Computed values

formula; symmetry; system; functional; result
ScP2; P21/c; compare: mixture; DFT-LDA; "volume in the local-density approximation 15.93 A^3/atom; E_f (LDA) -1.065 eV per atom"
BaPb2TeO6; R-3; -; r2SCANh; formation energy per atom -1.63 eV per atom